Simulation summary

## methylated amorphous SiO₂ with 2.8 Si-CH₃/nm² and 1.4 OH/nm² (model of SiOCH), reaction O-H* + MoCp2H2 → O-MoH(C5H5)2* + H2 (MoCp2H2 = bis(cyclopentadienyl)dihydridomolybdenum), lateral cell area: 1.45 nm²
r2SCAN+rVV10 results
remark: one patch of a glass that a learned potential made; the slab may have a lower form
Bader charge on the reacting O atom in the transition state: -1.56 e
Bader charge on the reacting Mo atom in the transition state: 1.47 e